Measurements on CuI (F-43m) find an electron affinity of 3 eV. Within r²SCAN+rVV10, a (0001)-oriented beta-CuI surface (space group P-3m1, trigonal) (top layer I, then Cu, from the bulk band edges) is found to have a conduction band minimum below the vacuum level of 2.81 eV.
a (2 2 1)-oriented cubic CsGeBr₃ surface (space group Pm-3m, cubic) (top layer CsBr, then GeBr₂, from the bulk band edges) was studied in r²SCAN+rVV10, where its conduction band minimum below the vacuum level equals 3.31 eV.
a (10-11)-oriented LaAu₃F₁₂ surface (space group R-3c, rhombohedral) (top layer F, then F and F, from the bulk band edges) was studied in r2SCAN, where its conduction band minimum below the vacuum level equals 6.45 eV.
a (0 1 1)-oriented BaLaBi₂S₆ surface (space group P2₁/c, monoclinic) (top layer S, then S, from the bulk band edges) was studied in HSE06, where its conduction band minimum below the vacuum level equals 3.89 eV.